crystal  space group  system  method  remark  result
amorphous In-Ga-Zn oxide (In:Ga:Zn = 1:1:4)  -  O atom (bonded to 1 In and 3 Zn; 2.96 Å from the defect) at interstitial H (charge -1; as H on metal; nearest metals Zn at 1.7 Å, In at 2.0 Å, Zn at 2.8 Å, In at 3.3 Å and Zn at 3.4 Å)  HSE06 on r2SCAN geometries  such values missed their lab check; a learned potential made the glass; usually not the lowest form at this charge  ¹⁷O quadrupolar coupling constant C_Q -3.37 MHz
indium arsenide  #216  in biaxial tension in (100), equal strains in the plane, free along its normal  GGA-PBEsol  -  average in-plane true stress at 12% biaxial strain 5.91 GPa; average in-plane true stress at 14% biaxial strain 6.42 GPa; average in-plane true stress at 15.5% biaxial strain 6.58 GPa; average in-plane true stress at 16% biaxial strain 6.56 GPa; average in-plane true stress at 17% biaxial strain 6.40 GPa; average in-plane true stress at 18% biaxial strain 6.25 GPa
gallium arsenide  -  C dopant on an As site next to a vacancy on the As sublattice, net spin 0 μB at charge +2 and 1 μB at charge +1  DD-r2SCAN  one charge is never the lowest (negative U); such values missed their lab check  lattice relaxation energy in charge state +2, starting from the relaxed structure of charge state +1 0.54 eV; Huang–Rhys factor in charge state +2, starting from the geometry of charge state +1 42; effective phonon frequency ħΩ for charge state +2 in the +2/+1 configuration coordinate diagram 13 meV; lattice relaxation energy in charge state +1, starting from the relaxed structure of charge state +2 0.35 eV; Huang–Rhys factor in charge state +1, starting from the geometry of charge state +2 30; effective phonon frequency ħΩ for charge state +1 in the +2/+1 configuration coordinate diagram 12 meV
bare RuAl(110)  -  C atom (bonded to 3 C and Ru; C-C 1.41 to 1.49 Å, C-Ru 2.28 Å) of intact adsorbed (2,4-dimethylpentadienyl)(ethylcyclopentadienyl)ruthenium, coverage 1.00 per nm²  r2SCAN on r2SCAN+rVV10 geometries  partly dissociated, with a bond stretched by over 18%  atoms-in-molecules (AIM) charge on C in the ground state -0.08 e; QTAIM charge of C in the presence of the core hole, including the hole's charge -1.22 e; ΔN_Bader of the adsorbate (core-hole state minus ground state, overestimates charge transfer) 0.87
a shorted capacitor of wurtzite ZnO (0001) between C-ended TiC(111) electrodes  -  8 cation planes thick, rock-salt TiC strained to fit the film, abrupt single-domain model  RPBE on r2SCAN+rVV10 geometries  not checked against measurements; the electrode is strained by up to 5.7%; an electrode reconstructed; sensitive to the k-mesh; a band edge is near the Fermi level in r2SCAN+rVV10, so carriers may spill into the film  out-of-plane electric field E_film (negative if opposed to the polarization P) 4.5 MV/cm
In-Ga-O in the amorphous phase (In:Ga at. ratio 2:1)  -  O atom (neighbours In at 2.08 Å (which has 6 O), In at 2.12 Å (6 O), In at 2.19 Å (6 O)), defect-free, quenched sample 8, 1 eV broadening, energy scale calibrated to ZnO's measured peak  r2SCAN with half a core hole  such values missed their lab check; a learned potential made the glass  photon energy at which the O K-edge absorption cross section first reaches 0.25 Mb 531.05 eV; center of mass of the O K-edge XAS spectrum between 528 and 548 eV 538.47 eV; location of the 1st of 3 maxima in the O K-edge absorption cross-section 533.1 eV; energy of the 2nd of 3 maxima in the oxygen K-edge X-ray absorption spectrum 540.7 eV; O K-edge absorption peak energy (3rd of 3 peaks) 547.1 eV
monoclinic HfO2  P21/c  Se on O's site, charge -1, spin 1/2, on the O site with 3 Hf at a mean 2.08 Å, about C1 symmetry, nucleus: O with 4 Hf at 2.13 to 2.27 Å, 2.13 Å from the atom with the most spin  DD-PBE0 on HSE06 geometries  -  ¹⁷O Fermi contact term 0.86 MHz; ¹⁷O anisotropic hfi parameter (A∥ − a)/2 -6.31 MHz; nuclear quadrupole coupling constant of ¹⁷O -0.39 MHz; net unpaired spin inside the atomic Voronoi polyhedron 0.076 electrons
ferroelectric Pca2_1 Hf0.5Zr0.5O2(001) film sandwiched between Ti-terminated TiN(111) electrodes under short-circuit conditions  -  8 cation planes thick, ordered alloy, rock-salt TiN strained to fit the film, single domain, polarization counted from cubic fluorite, with Ge in place of all the outermost cations at its top interface, polarized away from the top interface  LDA on r2SCAN+rVV10 geometries  the same calculation in HSE06 missed its lab check; an interface reacted; the film became distorted at an interface  electron barrier height for polarization directed away from the interface 2.11 eV; electron injection barrier at the electrode to which the polarization points 0.35 eV; hole barrier Φh at the interface with negative bound polarization charge 1.91 eV; hole barrier Φh at the interface with positive bound polarization charge 3.67 eV